DFT results

crystal, space group, theory, result, lab value
CsSrI3, #63, r2SCAN+rVV10, density 4.29 g cm⁻³; ΔE vs. competing phases 0 meV per atom; cohesive energy per atom 3.33 eV/atom, "CsSrI3 (Cmcm): density 4.25 g/cm³ (single crystal, Eu-doped)"
ZrBrCl4, #2, optB86b-vdW, density 2.95 g cm⁻³; ΔE vs. competing phases 27 meV per atom, -
YBe3Al, #119, DFT-r2SCAN, density 3.29 g cm⁻³; cohesive energy per atom 4.00 eV/atom; N(E_F) 0.358 per eV per atom, -
Li3Ca4IrN4, Cmmm, DFT-PBEsol, density 3.86 g cm⁻³; N(E_F) 0.07 per eV per atom, -
Zn2F5, #65, r2SCAN+rVV10, density 4.03 g cm⁻³; ΔE vs. competing phases 70 meV per atom; cohesive energy per atom 3.30 eV/atom; N(E_F) 0.32 per eV per atom, -
Ca5SnSb2, #140, r2SCAN+rVV10, density 3.91 g cm⁻³; ΔE vs. competing phases 25 meV per atom; cohesive energy per atom 3.55 eV/atom; N(E_F) 0.21 per eV per atom, -
K3Sn3Sb2As, Cmc21, r2SCAN+rVV10, density 4.27 g cm⁻³; ΔE vs. competing phases 3 meV per atom; cohesive energy per atom 2.88 eV/atom, -
BiClF2, #164, DFT-r2SCAN, density 5.84 g cm⁻³; ΔE vs. competing phases 59 meV per atom; cohesive energy per atom 3.40 eV/atom, -
filled beta-cristobalite-type CsTaN2, -, DFT-r2SCAN, density 6.48 g cm⁻³; ΔE vs. competing phases -253 meV per atom; cohesive energy per atom 5.68 eV/atom, -
CsZnInF6, #74, DFT-r2SCAN, density 4.57 g cm⁻³; ΔE vs. competing phases -8 meV per atom; cohesive energy per atom 3.90 eV/atom, -
CaMg2TeBr4, P-3m1, r2SCAN+D3, density 3.89 g cm⁻³; ΔE vs. competing phases 42 meV per atom, -
YSnP2, P4/mmm, DFT-r2SCAN, density 4.95 g cm⁻³; N(E_F) 0.209 per eV per atom, -
LiOsO2Cl2, #119, DFT-r2SCAN, density 4.74 g cm⁻³; cohesive energy per atom 4.28 eV/atom; N(E_F) 0.224 per eV per atom, -
KClO3 phase II, -, DFT-r2SCAN, density 2.51 g cm⁻³; ΔE vs. competing phases 112 meV per atom; cohesive energy per atom 2.93 eV/atom, "KClO3 (monoclinic, P21/m): density 2.34 g/cm³"
BiCl3, #62, DFT-r2SCAN, density 4.72 g cm⁻³; cohesive energy per atom 2.68 eV/atom, "BiCl3 (Pna21): density 4.75 g/cm³ (printed as specific gravity), cohesive energy 951.2 kJ/mol, or 2.465 eV per atom (298 K, enthalpy of atomisation at 298.15 K)"
GaAl, #139, DFT-PBEsol, density 4.67 g cm⁻³; N(E_F) 0.36 per eV per atom, -
PtSeS, #19, r2SCAN+rVV10, density 7.91 g cm⁻³; ΔE vs. competing phases 112 meV per atom; cohesive energy per atom 4.30 eV/atom, -
Tl2WMoO8, #143, r2SCAN+rVV10, density 6.61 g cm⁻³; ΔE vs. competing phases 70 meV per atom; cohesive energy per atom 5.24 eV/atom, -
Bi2SnTe2, I4/mmm, DFT-r2SCAN, density 7.88 g cm⁻³; ΔE vs. competing phases 109 meV per atom; cohesive energy per atom 2.56 eV/atom; N(E_F) 0.56 per eV per atom, -
LuH, #164, DFT-r2SCAN, density 9.50 g cm⁻³; ΔE vs. competing phases 51 meV per atom; cohesive energy per atom 3.85 eV/atom; N(E_F) 0.23 per eV per atom, -
yellow-phase CsSnI3, #62, r2SCAN+rVV10, density 4.85 g cm⁻³; ΔE vs. competing phases -22 meV per atom; cohesive energy per atom 2.79 eV/atom, -
LiAuS2, C2/m, DFT-r2SCAN, density 5.74 g cm⁻³; ΔE vs. competing phases 24 meV per atom; cohesive energy per atom 3.33 eV/atom, -
Sr2SnSe3, Pnma, r2SCAN+rVV10, density 4.95 g cm⁻³; ΔE vs. competing phases 29 meV per atom; cohesive energy per atom 4.30 eV/atom, -
GeOCl2, #36, DFT-r2SCAN, density 2.31 g cm⁻³; ΔE vs. competing phases 36 meV per atom; cohesive energy per atom 3.66 eV/atom, -